Calculated properties

- Na3LuCl6 [R-3, No. 148], (10-10) face, slab thickness = 8.1 Å: r²SCAN ionization potential (IP) 7.3 eV
- LaCu2GaSn [P4/nmm, No. 129], (100) face, slab thickness = 10.9 Å: HSE (remark: doubtful: the cells may differ in a second way, such as a distortion that only some of them made, so their differences needn't come from the stated change) work function 4.0 eV
- Co7Ni2Cu [P3m1, No. 156], Pd_Ni defect (site 2 of 2), 12.5% Pd substitution: r²SCAN+rVV10 electronic density of states near the Fermi level (within about 0.4 eV) 0.710 states/eV per atom, spin polarisation of the electronic states near the Fermi level -64.04 %, net spin magnetization integrated over the cell 55.66 μB, largest atomic spin magnetic moment 1.920 μB
- Au4FBr3 [Cmm2, No. 35], neutral V_Au defect (next to 1 F), 32-atom cell, μ_i = μ_i(pure element): HSE06+D3(BJ) (remark: doubtful: it includes the strain energy of another functional's geometry) defect formation enthalpy ΔH_f 0.1 eV
- MnAl10Au2 [P1, No. 1], dopants on nearby sites: HSE (remark: doubtful: it includes the strain energy of another functional's geometry) defect–defect interaction energy (negative if attractive) -1.095 eV
- Sc2Ru3In [Cmmm], neutral Sc vacancy, 24-atom cell, from the pure elements: vdW-DF-cx (remark: doubtful: it includes the strain energy of another functional's geometry) defect formation enthalpy ΔH_f 4.5 eV
- Ag5Te2Se [C2/c], (010) surface, 13.4 Å film: GGA-PBEsol surface energy per unit area 0.3 J/m²
- Hf2NbC3 [P-3m1, No. 164]: TM electronic density of states near the Fermi level (within about 0.4 eV) 0.247 states/eV per atom
- La2Ir3CuAl4 [C222, No. 21], Zn_Al defect (site 2 of 3), on 1 of 12 sublattice sites: r²SCAN electronic density of states near the Fermi level (within about 0.4 eV) 0.630 states/eV per atom
- Al8P6AsSb [Amm2], neutral Sb interstitial, 32-atom cell: HSE (remark: doubtful: the cell, or its vacuum, may be too small for this result) calculated largest energy gap near the Fermi level 0.686 eV
- Mg2HfO4 [Fd-3m], neutral Mg vacancy, 28-atom cell: r²SCAN calculated largest energy gap near the Fermi level 4.389 eV, calculated E_LUMO − E_HOMO 0.047 eV
- Nb5VIrAu [Pmm2]: PET-OMat-S (machine-learned potential) VRH shear modulus G 76.14 GPa, Young's modulus (Voigt–Reuss–Hill average) 202.1 GPa, maximum zone-centre vibrational frequency of the computational cell 298.6 1/cm, energy of mixing ΔE_mix (reference states: V6IrAu and Nb6IrAu, both in space group Pm-3) 33.04 meV/atom, Poisson's ratio from the Hill-averaged bulk and shear moduli 0.327, isotropic aggregate V_P 5.198 km s⁻¹
- NiSe [P-3m1, No. 164], neutral V_Se defect, 36-atom host supercell, Ni-rich regime: HSE (remark: doubtful: it includes the strain energy of another functional's geometry) defect formation enthalpy ΔH_f 1.5 eV
- VPd5Au2 [I4/mmm], (100) surface, 7.9 Å film: GGA-PBEsol work function 5.1 eV
- MnFe2Ni3 [C2/m, No. 12]: PBEsol+DMFT calculated electronic band gap 0.0 eV
- Hf2TiSi2 [P4/mbm, No. 127]: SevenNet-0 (machine-learned potential) VRH shear modulus G 57.21 GPa, Young's modulus (Voigt–Reuss–Hill average) 151.7 GPa, C11 215.8 GPa, C12 103.3 GPa, C13 118.4 GPa, C33 195.4 GPa
- RhAl6Ge2 [P-62m], (10-10) surface, 11.6 Å film: r²SCAN average nearest-neighbour interatomic distance 2.523 Å, slab thickness d between the centres of the outermost atoms 9.995 Å, shortest interatomic distance d_min 2.472 Å
- Mg3Au2Ag2 [C2/m], Ca substituting for Mg (next to 2 Ag, 6 Au and 6 Mg), 1 in 12: HSE substitution energy 0.2 eV
- Zr4NiCu [P4/mcc, No. 124]: r²SCAN+SOC electronic density of states near the Fermi level (within about 0.4 eV) 1.114 states/eV per atom
- Zr4Si5Ge3 [Cm, No. 8]: SevenNet-l3i5 (machine-learned potential) bulk modulus B_0 115 GPa
- KNaSr2Br6 [R3, No. 146], neutral V_Br defect (site 2 of 2), 30-atom cell, μ_i = μ_i(pure element): GGA-PBEsol defect formation enthalpy ΔH_f 4.1 eV
- NbNiB2 [Pnma]: HSE calculated electronic band gap 0.0 eV
- W2CrSe4Te2 [P3m1, No. 156], neutral V_Se defect (site 3 of 4), 36-atom cell, μ_i = μ_i(pure element): optB88-vdW (remark: doubtful: it includes the strain energy of another functional's geometry) defect formation enthalpy ΔH_f 3.6 eV
- W2GeSi3 [P21/m, No. 11], neutral V_W defect (next to 2 Ge and 8 Si), 24-atom supercell: r²SCAN average outward movement of the atoms coordinating the defect site -0.050 Å, maximum host-atom displacement 0.129 Å
- ZrS2I2 [C2/m, No. 12], neutral Zr_S defect (site 1 of 2), 30-atom supercell: r²SCAN net spin magnetization integrated over the cell 2 μB, largest atomic spin magnetic moment 0.904 μB
- BaCoO3 [Cmcm, No. 63], (100) face, slab thickness = 11.4 Å: PET-OMat-S (machine-learned potential) surface energy per unit area 0.5 J/m²
- GaAl4P2Sb3 [Cm], (010) surface, 4.2 Å film: HSE03 ionization potential (IP) 5.6 eV
- Ti2PdN [R-3m, No. 166], neutral V_Pd defect, 28-atom supercell: HSE (remark: doubtful: the average over energy may be far from the value at the Fermi level itself, and can even change the other way) electronic density of states near the Fermi level (within about 0.4 eV) 0.493 states/eV per atom
- RuCu3Al8 [Pm-3m, No. 221], neutral V_Al defect, 24-atom supercell: GGA-PBEsol electronic density of states near the Fermi level (within about 0.4 eV) 0.422 states/eV per atom
- V5Mo4Rh [P4/mmm], (110) surface, 8.6 Å film: GGA-PBEsol electronic density of states near the Fermi level (within about 0.2 eV) 0.994 states/eV per atom
- NbAsO5 [P4/n], (100) surface, 13.2 Å film: MS0 (remark: doubtful: it includes the strain energy of another functional's geometry) surface energy per unit area 1.0 J/m²
- Hf2SnS4Se2 [P3m1, No. 156], neutral V_S defect (site 3 of 4), 36-atom cell, μ_i = μ_i(pure element): PET-MAD-S 1.6+D3(BJ) (machine-learned potential) defect formation enthalpy ΔH_f 2.1 eV